transition-state theory on r²SCAN-D4//PBE0-D3(BJ) run on the gas-phase reaction Mo(NMe2)6 + H2O → Mo(NMe2)5(OH) + HNMe2 (remark: not checked against measurements; the barrier from the reactants' complex may be much higher) finished: lg(k′/s⁻¹) at 200 °C and 100 Pa coreactant partial pressure, pseudo-first-order = -17.0, lg(k′/s⁻¹) at 300 °C and 100 Pa coreactant partial pressure, pseudo-first-order = -13.7, lg(k′/s⁻¹) at 400 °C and 100 Pa coreactant partial pressure, pseudo-first-order = -11.3
PBE0-D3(BJ)/SMD//B3LYP-D4 run on aqueous oxidation of the Si-Si bond of SiH3-SiH3 (a cluster model of silicon) by peracetic acid, 3 further explicit waters, etchant at 1 mol/L, one-step oxidation (remark: this method missed its lab check; the change with temperature is unreliable) finished: lg(k/s⁻¹) per bond from Eyring theory at 80 °C and c(etchant) = 1 mol/L = -3.9